Q: What does hybrid DFT (HSE06) give for the Si_2Ge≡Ge• dangling bond with added Cl, near the SiO₂/relaxed Si₀.₂₅Ge₀.₇₅(001) interface (0.9 Å from interface 1 on the Si₀.₂₅Ge₀.₇₅ side) (remark: one site in one model; the site was built around H, so may be tight; a lower structure may be missing; not checked against measurements)?
A: The detachment energy of chlorine as a free atom, with the charge state staying at 0 is 3.41 eV, the chlorine binding energy referenced to the free atom (Fermi energy at the Si₀.₂₅Ge₀.₇₅ valence-band maximum, positive if favourable) is 3.41 eV, the binding energy with respect to free atomic chlorine for a mid-gap Fermi level in Si₀.₂₅Ge₀.₇₅ (positive means favourable) is 3.21 eV and the binding energy with respect to free atomic chlorine for a Fermi level at the Si₀.₂₅Ge₀.₇₅ conduction-band edge (positive means favourable) is 2.80 eV.